1. CuZr2N3 (Pnma): r²SCAN average volume per atom 13.2 Å^3/atom
2. Nb2InSn (Pm): r²SCAN average volume per atom 21.0 Å^3/atom
3. ZrSn2O4 (P2_1/c): r²SCAN+rVV10 average volume per atom 16.6 Å^3/atom
4. LaMnNi2 (P-4m2): r²SCAN average volume per atom 17.8 Å^3/atom
5. LaVS4 (I4_1/acd): r²SCAN+rVV10 average volume per atom 25.3 Å^3/atom
6. Sr2Sc2O5 (Immm): r²SCAN average volume per atom 13.5 Å^3/atom
7. Nb4Si3 (I4/mcm): r²SCAN average volume per atom 15.8 Å^3/atom
8. LiCuAsO4 (P4_2/m): r²SCAN+U average volume per atom 12.5 Å^3/atom
9. InGe3N5 (P2_1/c): r²SCAN average volume per atom 13.4 Å^3/atom
10. Au2Sc2SnS4 (Cm): r²SCAN+rVV10 average volume per atom 20.7 Å^3/atom
11. NaLiO2 (Cmme): r²SCAN average volume per atom 10.6 Å^3/atom
12. MnMoBO4 (P2_1): HSE06 average volume per atom 10.2 Å^3/atom